{"formula": "[FeCl5(H2O)]2− in water", "case": "octahedral, spin multiplicity 6", "xc": "B3LYP-D4/C-PCM with no outer waters", "shortest bond length from Fe to Cl [Å]": 2.325, "longest bond length from Fe to Cl [Å]": 2.458, "bond length from Fe to water [Å]": 2.320}
{"formula": "aqueous [FeCl3(H2O)3] complex", "case": "distorted octahedral, sextet", "xc": "B3LYP-D4/C-PCM with no outer waters", "shortest bond length from Fe to Cl [Å]": 2.292, "longest bond length from Fe to Cl [Å]": 2.299, "shortest bond length from Fe to water [Å]": 2.194, "longest bond length from Fe to water [Å]": 2.217}